Simulation summary

Q: What does transition-state theory on rev-vdW-DF2//r²SCAN+rVV10 (no better than guessing on published processes) give for the initial uptake of HfCl4 with no inhibitor on bare Cu(111) versus bare amorphous Al2O3 (p_precursor = 10 Pa) (remark: this method missed its lab check on sticking probabilities; first steps on ideal surfaces, not a film's selectivity; one patch of a glass that a learned potential made; the limits are for a further step that takes 1 s or no time; this approach missed its lab check on selectivity; uptake on bare Al2O3 may be too high)?
A: The lower limit of log10 of the uptake rate on Cu(111) over that on bare Al2O3 (150 °C) is -8.8, the lower limit of log10 of the uptake rate on Cu(111) over that on bare Al2O3 (250 °C) is -10.2, the lower limit of log10 of the uptake rate on Cu(111) over that on bare Al2O3 (350 °C) is -11.1, the upper limit of log10 of the uptake rate on Cu(111) over that on bare Al2O3 (150 °C) is 0.0, the upper limit of log10 of the uptake rate on Cu(111) over that on bare Al2O3 (250 °C) is 0.0 and the upper limit of log10 of the uptake rate on Cu(111) over that on bare Al2O3 (350 °C) is -0.1.